With r2SCAN, we obtain for a vacancy on the N sublattice (VN) in β-silicon nitride (global-minimum configuration found for each charge state) (remark: not checked against measurements) a relaxation volume for q = +1, EF at the VBM of -2.5 Å³, a relaxation volume (charge state +1, electron reservoir at the CBM) of -0.2 Å³, a rate of change of the formation energy with equibiaxial tensile strain in (001), charge +1, Fermi level at the top of the valence band of 75 meV/% and a slope of defect formation energy vs. tensile strain, uniaxial stress along [100], charge +1, Fermi level at the valence band edge of 22 meV/%. Calculations on an O atom (bonded to 2 In and 1 Ga; to 1 In, 1 Ga and 1 Zn without the defect; 1.53 Å from the defect) at interstitial H (charge -1; as a hydroxyl; nearest metals Zn at 2.4 Å, Ga at 2.5 Å, In at 2.7 Å, In at 2.7 Å and In at 2.7 Å) in amorphous In-Ga-Zn oxide (In:Ga:Zn = 2:1:3) with r2SCAN (remark: not checked against measurements; a learned potential made the glass; metals trap two of the electrons, and in HSE06 such forms are almost never as stable as charge +1; includes a lasting rearrangement of the glass; without the cell's charged background, about 0.2 eV higher per unit of positive charge; with the core hole its sign may differ) yield an initial-state O 1s binding energy relative to the average for oxygen in the defect-free film of -0.58 eV and an initial-state ΔBE(O 1s) vs. the same atom without the defect of -0.74 eV. With HSE06 ΔSCF on r2SCAN geometries, we obtain for an Al–H defect pair (Al_Si–H_i) in sinoite (disilicon dinitride oxide) (charge 0, atom: N with 1 H at 1.03 Å, 2 Si at 1.78 to 1.79 Å and 1 Al at 1.96 Å, 1.0 Å from the defect) (remark: such values missed their lab check) a N 1s core-level shift relative to the perfect crystal of 1.82 eV. With scalar-relativistic r2SCAN, we obtain for a pair of neutral Y and Ag atoms in vacuum (lowest-lying state found, central collision (b = 0), energy in the centre-of-mass frame) (remark: not checked against measurements) a r_min at 1000 eV of 0.682 Å and a r_min at 3000 eV of 0.481 Å.